PBEsol gives a kink site along the close-packed step edges (alternately A and B) on the (0001) face of Ru (space group P6_3/mmc) (unreconstructed, from the vicinal (-1 4 -3 25) surface with kinks 9.4 Å apart and terraces 8.3 Å wide, mean of the A and B steps) (remark: the same calculation in r2SCAN+rVV10 missed its lab check) a kink formation energy of 325 meV, a mean distance between thermal kinks (estimated at 25 °C for independent kinks) of 42000 nm, a mean distance between thermal kinks (estimated at 200 °C for independent kinks) of 390 nm and a mean distance between thermal kinks (estimated at 400 °C for independent kinks) of 37 nm.

RPBE on rescaled r2SCAN geometries gives a free-standing 4.05 nm thick (110) film of Cu (space group Fm-3m) (32 atomic layers, 300 K, current along [001]) (remark: not checked against measurements) a ballistic conductance per width of 48.4 G₀/nm, a ballistic conductance per cross-sectional area of 0.903 ×10¹⁵ S/m², a ratio to the bulk's ballistic conductance per area of 0.860 and a ratio to the bulk's conductivity (at the same constant relaxation time) of 0.780.

r2SCAN predicts that an In atom (bonded to 6 O; 3.96 Å from the defect) at an O vacancy holding one H (charge -1; as H on metal; the missing O was bonded to 1 In, 1 Ga and 1 Zn; nearest metals Ga at 1.4 Å, In at 1.7 Å, Zn at 2.2 Å, Zn at 3.3 Å and In at 3.5 Å) in InGaZnO4 in the amorphous state (remark: such values missed their lab check, which had only other elements; a learned potential made the glass; metals trap two of the electrons, and in HSE06 such forms are almost never as stable as charge +1) has a quadrupole coupling C_Q of ¹¹⁵In of -146 MHz and a field-gradient asymmetry η of 0.74.

r2SCAN+rVV10 predicts that the band of the bend of OH bonded to Hf and Si (mixed with the bend of OH bonded to Si; motion of the slab's own bonds; 2 modes per cell) at the reacting site after the step Hf-O-H* + SiH3(NiPr2) → Hf-O-SiH3* + HNiPr2 (earlier: HfCl4 binds at O-H and loses Cl as HCl, then H2O replaces the grafted group's Cl with OH, releasing HCl (three times)) on α-cristobalite SiO2(101) with a single-silanol density of 4.9 nm⁻² (1.6 nm² cell) (remark: not checked against measurements; the product may have lower forms) has an infrared intensity (per cell, field normal to the surface) of 8.9 km/mol.

a collision-limit estimate on ωB97M-V//PBE0-D3(BJ) gives the gas-phase reaction BH3(NH3) → BH3 + NH3 (remark: not checked against measurements) a log10 of an upper bound on the high-pressure rate constant in s⁻¹ (200 °C) of 4.6, a log10 of an upper bound on the high-pressure rate constant in s⁻¹ (300 °C) of 6.8 and a log10 of an upper bound on the high-pressure rate constant in s⁻¹ (400 °C) of 8.4.

r2SCAN+rVV10 predicts that the etch step (*Si)GeH(OH)2 + HF(g) → *SiH + GeHF(OH)2(g) (HF breaking the last Ge-Si back bond) on Si(111) whose top-layer Si atoms each carry one H (1.15 nm² cell) has a length of the new Si-H bond in the product of 1.50 Å.

HISS predicts that sulfur on the oxygen site (S(O)) in m-HfO2 (on the O site with 3 Hf neighbours at a mean 2.08 Å, net spin 0 μB at charge 0 and 1 μB at charge -1) (remark: the host also self-traps holes; such values missed their lab check) has a vertical emission energy if radiative (hole capture at charge -1) of 5.35 eV.

LC-ωPBE-D3(BJ)/SMD//B3LYP-D4 with no outer waters predicts that the aqueous conversion of [CuF3(H2O)]⁻ (square planar, doublet) to [CuF3(H2O)2]⁻ (square pyramidal, doublet) (balanced by liquid water) (remark: not checked against measurements) has a standard Gibbs energy change at 25 °C of 8.2 kJ/mol.

B3LYP-D4/C-PCM gives the second intermediate in the aqueous cleavage of the Si-N bond of Si(NH2)2(OH)-NHSiH3 (a cluster model of silicon nitride) by water (helped by acetic acid) (3 further explicit waters, etchant at 1 mol/L, associative path; at this point: adduct) a Si-N distance (bond to the leaving group) of 1.742 Å.

r2SCAN+rVV10 gives an Al atom (in CH3Al; bonded to C, and to 3 Ir of the surface) of reacted AlHMe2 (split into CH3Al (on Ir), H (on Ir) and CH3 (on Ir)) on clean Ir(111) (coverage 0.98 per nm²) (remark: other products may be lower) a bond length Al-C of 1.94 Å, a shortest bond length Al-Ir (to the surface) of 2.47 Å, a longest bond length Al-Ir (to the surface) of 2.52 Å and a height above the adsorbate-free surface's top heavy atom of 1.9 Å.

PBE0-D3(BJ)//ωB97X-D3(BJ) predicts that the gas-phase dissociation TiCp(NH2) → TiCp + NH2 (remark: not checked against measurements; a ground state's spin is unsure) has a bond dissociation energy at 0 K of 4.14 eV.

HSE06 + Boltzmann transport with a constant mean free path gives PtSiSr (space group P2_13) (r2SCAN structure) (remark: the same calculation in r2SCAN missed its lab check) an ordinary weak-field Hall coefficient at 295 K (negative if electron-like) of 11.5 ×10⁻¹⁰ m³/C.

PBEsol on r2SCAN+rVV10 geometries gives RP Ca3Zr2O7 ((001) film at +2% biaxial strain, space group Cmc21, the ideal Ruddlesden-Popper cell's axes a ≤ b) (remark: not checked against measurements) a mean Born effective charge of O along a of -2.64 e, a mean Born effective charge of O along b of -2.64 e and a mean Born effective charge of O along c of -2.56 e.

HISS gives interstitial O in beta-Si3N4 (space group P63/m) (net spin 1 μB at charge -1 and 0 μB at charge -2) (remark: one charge is never the lowest (negative U); the carrier changes its orbital on the way; one vibration describes it poorly; from an extrapolated curve; such barriers missed their lab check, and real ones can be far lower) a classical capture barrier from the configuration-coordinate curves (hole capture at charge -2) of 0.01 eV.

r2SCAN+rVV10 gives a single Ca adatom on suspended graphene containing a H-passivated divacancy, one H on each of its 4 edge atoms (where it lands) (remark: this method missed its lab check) a distance from the sheet's mid-plane of 2.02 Å.

PBE0-D3(BJ)/SMD//B3LYP-D4 gives the aqueous cleavage of the Ge-O bond of Ge(GeH3)3-OGeH3 (a cluster model of germanium's native oxide) by water (3 further explicit waters, in pure water, direct path with no adduct) (remark: this method missed its lab check; the change with temperature is unreliable) a log10 of the Eyring rate per bond in s⁻¹ (80 °C, in pure water) of -3.5 and a log10 of the Eyring rate per bond in s⁻¹ (160 °C, in pure water) of -2.1.

B3LYP-D4/C-PCM gives the first TS on the B–N cleavage pathway for F⁻ attack on the SiBN model cluster B(OH)2-NHSiH3 in aqueous solution (3 further explicit waters, etchant at 1 mol/L, associative path; at this point: B-F forms) a B-N distance (bond to the leaving group) of 1.469 Å, a magnitude of the imaginary frequency of 234 cm-1, a B-F distance (forming bond) of 1.896 Å and an angle between the forming bond and the bond to the leaving group of 103 degrees.

r2SCAN+rVV10 predicts that a shorted parallel-plate capacitor made of (0001)-oriented WZ Al0.67Sc0.33N and (111)-oriented, nitrogen-terminated VN electrodes (8 cation planes thick, ordered alloy with zigzag chains of the rarer cation, rock-salt VN strained to fit the film, abrupt single-domain model) (remark: this method missed its lab check; an electrode reconstructed; sensitive to spin; includes any change in the interface's bonding) has a change in the electron barrier on polarization switching (pointing away from the electrode minus toward it) of 0.05 eV, a change in the electron barrier on polarization switching (pointing away from the electrode minus toward it, scaled to a thick film) of 0.06 eV and an effective screening length of 0.002 Å.

r2SCAN gives a vacancy of Ga next to interstitial H in wurtzite GaN (space group P63mc) (charge -2, Cs symmetry, local vibrational mode: the 2nd highest of 4, a bend or wag of H across its bond to N) an isotope shift of the harmonic wavenumber (¹⁵N in place of ¹⁴N at an N 1.03 Å from the defect's H) of -2.8 cm-1.

scalar-relativistic ωB97M-V predicts that the Pd + Lu system (two neutral atoms in free space) (lowest electronic state found, head-on collision, by centre-of-mass energy) (remark: not checked against measurements) has a distance of closest approach (at 1 eV) of 1.833 Å, a distance of closest approach (at 3 eV) of 1.753 Å, a distance of closest approach (at 10 eV) of 1.600 Å, a distance of closest approach (at 30 eV) of 1.405 Å, a distance of closest approach (at 100 eV) of 1.161 Å and a distance of closest approach (at 300 eV) of 0.939 Å.

r2SCAN-D4/SMD//B3LYP-D4 predicts that low-k OSG Si-C scission by 2 HF (aqueous, cluster model SiF3-CH3) (3 further explicit waters, etchant at 1 mol/L, its parts already together, associative path) (remark: this method missed its lab check) has a Gibbs energy of the reactant complex relative to the separated reactants (25 °C) of 26.0 kJ/mol, a Gibbs energy of the first transition state relative to the separated reactants (Si-F forms and H transfer, 25 °C) of 38.8 kJ/mol, a Gibbs energy of the intermediate relative to the separated reactants (adduct, 25 °C) of 30.4 kJ/mol, a Gibbs energy of the second transition state relative to the separated reactants (Si-F forms, Si-C breaks and H transfer, 25 °C) of 123.0 kJ/mol and a Gibbs energy of the product complex relative to the separated reactants (25 °C) of -94.1 kJ/mol.

ωB97M-V/SMD//B3LYP-D4 predicts that the cleavage of the Si–O bond by aqueous F⁻ in the Si(OSiH3)2(OH)-OH cluster model of SiO2 (3 further explicit waters, etchant at 1 mol/L, associative path) (remark: this method missed its lab check) has a Gibbs energy barrier at 25 °C (largest rise from the reactants or any minimum reached first) of 87.6 kJ/mol, a log10 of the Eyring rate per bond in s⁻¹ (25 °C, 1 mol/L of etchant) of -2.6 and a log10 of the second-order Eyring rate constant per bond in L mol⁻¹ s⁻¹ (25 °C, dilute limit) of -2.6.

PBE0-D3(BJ) on r2SCAN+rVV10 geometries predicts that the reaction Sc-O + H2O → Sc-OH + H-O of one molecule with one Sc-O bond in Sc2O3 in the amorphous state (at one 2.14 Å bond picked as typical, with the attacked Sc bonded to 6 O, and the leaving O to 4 Sc at angles of 97°, 98° and 118° to the bond) (remark: the same calculation in r2SCAN+rVV10 missed its lab check on reaction energies; a learned potential made the glass; other bonds change too; the search is unsure in glasses with a metal; the attacked bond doesn't fully break) has a reaction energy (from the free gas and the empty glass, negative if favourable) of 1.49 eV.

B2GP-PLYP-D3(BJ)//ωB97X-D3(BJ) gives electron-impact dissociative attachment of RhF2Cl gas forming RhFCl and F⁻ (remark: not checked against measurements) a thermochemical threshold energy at 0 K of -0.47 eV.